We ran ωB97M-V//r²SCAN+rVV10 on acetic acid adsorbed on amorphous SiO2 with 2.1 OSiMe3 and 2.1 OH per nm² (coverage 0.69 per nm², intact) (remark: not checked against measurements; one small patch, and a learned potential made the glass; the surface is metastable, as it has a lower form; at best metastable, as a reacted form is lower in r2SCAN+rVV10) and found that its Ead (negative values indicate attraction to the surface) is -0.76 eV.

When EtCOOH adsorbed on fluorinated monoclinic HfO2(-111), with 18.3 F per nm² (non-dissociative adsorption, θ = 0.76 nm⁻²) is calculated with ωB97M-V//r²SCAN+rVV10 (remark: not checked against measurements; the surface is metastable, as it has a lower form; a bond of the surface opens), the Ead (negative values indicate attraction to the surface) is -1.56 eV.